| crystal | space group | functional | remark | net magnetization [μB per atom] |
|---|---|---|---|---|
| Y4Ni3Ge | Pmm2 | DFT-r2SCAN | - | 0.00 |
| tetragonal Zn4CsP3 | P4/mmm | DFT-r2SCAN | - | 0.00 |
| Ba$_{2}$Fe$_{2}$Ge$_{2}$N | No. 12 | DFT-r2SCAN | - | 0.00 |
| Ti2CuSi2 | P4/mnc | DFT-r2SCAN | - | 0.00 |
| CaRhSi$_{3}$ | No. 107 | DFT-PBEsol | - | 0.00 |
| MgRh2Ge | Fm-3m | r²SCAN+rVV10 | - | 0.00 |
| La$_{16}$RuO$_{16}$Se$_{3}$S$_{8}$ | No. 8 | DFT-r2SCAN | the magnetic order is undecided | 0.05 |
| MgMnB$_{2}$O$_{5}$ | No. 2 | r²SCAN+U | - | 0.00 |
| BiZrO4 | P-1 | r²SCAN+D4 | - | 0.00 |
| Nb$_{5}$Ge$_{3}$C | No. 193 | DFT-r2SCAN | - | 0.00 |
| CaTi$_{2}$SnO$_{6}$ | No. 38 | DFT-PBEsol | - | 0.00 |
| Hg$_{16}$Cd$_{15}$ReO$_{16}$Se$_{16}$ | No. 1 | DFT-r2SCAN | the magnetic order is undecided | 0.05 |
| AgCd$_{2}$InS$_{4}$ | No. 31 | DFT-r2SCAN | - | 0.00 |
| La2SnAs | R-3m | DFT-r2SCAN | - | 0.00 |
| Y$_{6}$Cu$_{2}$Ag | No. 189 | r²SCAN+rVV10 | - | 0.00 |
| CoIn2 | Fddd | DFT-r2SCAN | the magnetic order is undecided | 0.00 |
| PtBe$_{7}$Sn$_{8}$As$_{16}$ | No. 82 | r²SCANh | - | 0.02 |
| TlCu$_{7}$Ge$_{8}$O$_{8}$N$_{8}$ | No. 8 | r²SCANh | - | 0.00 |
| TiTaN | No. 31 | DFT-PBEsol | - | 0.00 |
| Y$_{16}$CoW$_{7}$O$_{48}$ | No. 1 | r²SCAN0 | the magnetic order is undecided | 0.04 |
| tetragonal Be2Pt2Tb | P4/nmm | DFT-r2SCAN | 4f moments left out | 0.00 |
| Sc$_{7}$NbV$_{8}$O$_{32}$ | No. 5 | DFT-r2SCAN | - | 0.00 |
| SrCu$_{9}$Sn$_{4}$ | No. 140 | DFT-r2SCAN | - | 0.00 |
| BiCd$_{2}$AlO$_{6}$ | No. 14 | DFT-r2SCAN | - | 0.00 |
| TiS3 | P21/m | r²SCAN+rVV10 | - | 0.00 |
| Pb3(AsO4)2 | R-3m | DFT-r2SCAN | - | 0.00 |
| Ca2Pd12Ge7 | P-6 | DFT-r2SCAN | - | 0.00 |
| La$_{3}$AlO$_{6}$ | No. 148 | DFT-r2SCAN | - | 0.00 |
| Ag$_{2}$NiMnO$_{4}$ | No. 13 | r²SCAN+U | - | 0.00 |
| Na4BaBi2 | R-3m | r²SCAN+rVV10 | - | 0.00 |
| ScAl$_{2}$Si | No. 123 | DFT-r2SCAN | - | 0.00 |
| In$_{2}$V$_{2}$O$_{7}$ | No. 12 | r²SCAN+rVV10 | - | 0.00 |